DFT results

At the r2SCAN level, substitutional Al on the Co site (6-fold site) in cubic Co7 Ge6 Zr4 (Im-3m, #229) (1 in 14) shows an energy of substitution of 1.49 eV.
At the BEEF-vdW level, substitutional Fe on the W site in alpha-tungsten monocarbide (1 in 18) shows an energy of substitution of 2.05 eV.
According to LDA, substitutional Sc on the Mg site in tetragonal Ca2 Cu4 Mg1 (I4/mcm, #140) (1 in 4) (remark: doubtful: it includes the strain energy of another functional's geometry) has an energy of substitution of -0.10 eV.
At the vdW-DF2 level, substitutional Pb on the Si site (4-fold site) in monoclinic Ca1 Ni1 Si2 (C2/c, #15) (1 in 16) (remark: doubtful: it includes the strain energy of another functional's geometry) shows an energy of substitution of 1.63 eV.
At the r2SCAN+SOC level, substitutional Mo on the Nb site (site 3 of 6) in orthorhombic Nb14 Pt1 W1 (Cmmm, #65) (1 in 28) (remark: doubtful: it includes the strain energy of another functional's geometry) shows an energy of substitution of -0.19 eV.
At the MS0 level, In substituting for Ru in RuAl2 (Fddd) (1 in 8) (remark: doubtful: it includes the strain energy of another functional's geometry) shows an energy of substitution of 5.00 eV.
At the PET-OMAD-S (machine-learned potential) level, substitutional Bi on the Pd site (11-fold site) in trigonal Ge1 Pd2 (P31m, #157) (1 in 18) shows an energy of substitution of 1.85 eV.
At the PET-OMAD-S (machine-learned potential) level, substitutional Na on the Sr site (8-fold site) in tetragonal La1 Mg4 Sr3 (P4/mmm, #123) (1 in 12) shows an energy of substitution of 0.51 eV.
According to r2SCAN, substitutional S on the O site in rhombohedral Ca4 Ir1 O6 (R-3c, #167) (1 in 24) has an energy of substitution of 2.63 eV.
At the r2SCAN level, Li substituting for Pd in RhPdAgIn (F-43m) (1 in 8) shows an energy of substitution of -0.05 eV.
According to r2SCAN+rVV10, substitutional Au on the Ni site in cubic Ir1 Ni1 O6 Ra2 (Fm-3m, #225) (1 in 4) (remark: doubtful: the cell's symmetry or starting geometry may have kept it from a lower structure) has an energy of substitution of 3.82 eV.
At the PBEsol level, substitutional Au on the Pt site (site 1 of 2) in D024 TiPt<sub>3</sub> (P6<sub>3</sub>/mmc, #194) (1 in 24) shows an energy of substitution of 0.91 eV.
At the r2SCAN+rVV10 level, substitutional Au on the Nb site in monoclinic aluminium niobate (1 in 6) shows an energy of substitution of 12.92 eV.
According to rVV10, Bi substituting for S (next to 3 Mo) in WMoS2Te2 (R3m) (1 in 8) has an energy of substitution of 2.20 eV.
According to HSE06, substitutional Hg on the In site in tetragonal Ga2 In2 Mg1 (P4/mbm, #127) (1 in 12) (remark: doubtful: it includes the strain energy of another functional's geometry) has an energy of substitution of 0.10 eV.
At the r2SCAN+D3(BJ)-ATM level, substitutional Ta on the Nb site in rhombohedral Nb1 O1 Sc3 (R-3m, #166) (1 in 7) shows an energy of substitution of 0.27 eV.
At the SevenNet-0 (machine-learned potential) level, P substituting for Ge in PdGeS (Pca21) (1 in 8) shows an energy of substitution of 0.10 eV.
At the SOGGA11 level, substitutional Ge on the Al site (site 2 of 2) in monoclinic Al2 As6 Ga1 In3 (Pm, #6) (1 in 4) (remark: doubtful: it includes the strain energy of another functional's geometry) shows an energy of substitution of 1.94 eV.
At the LDA level, substitutional Ca on the Na site (7-fold site) in orthorhombic Na2 Pd1 S2 (Cmc2<sub>1</sub>, #36) (1 in 12) (remark: doubtful: it includes the strain energy of another functional's geometry) shows an energy of substitution of -1.54 eV.
According to PBEsol, substitutional S on the N site (site 2 of 5) in monoclinic Cs1 N9 Sr1 (C2/c, #15) (1 in 36) has an energy of substitution of 1.06 eV.
At the BEEF-vdW level, substitutional Sr on the Ba site in Ruddlesden-Popper Ba<sub>2</sub>ZrO<sub>4</sub> (1 in 10) (remark: doubtful: it includes the strain energy of another functional's geometry) shows an energy of substitution of 0.09 eV.
According to MACE-MPA-0 (machine-learned potential), substitutional N on the S site (next to 1 Be and 3 Zn) in rhombohedral Be1 Cd1 S4 Zn2 (R3m, #160) (1 in 16) has an energy of substitution of 2.05 eV.
According to LDA, Li substituting for Cu in CuAuSn (I4/mmm) (1 in 10) (remark: doubtful: it includes the strain energy of another functional's geometry) has an energy of substitution of -1.10 eV.
At the r2SCAN+SOC level, substitutional Al on the Ga site (next to 3 As and 1 P) in orthorhombic ordered In<sub>0.625</sub>Ga<sub>0.375</sub>P<sub>0.125</sub>As<sub>0.875</sub> (Pmm2, #25) (1 in 6) (remark: doubtful: it includes the strain energy of another functional's geometry) shows an energy of substitution of -0.40 eV.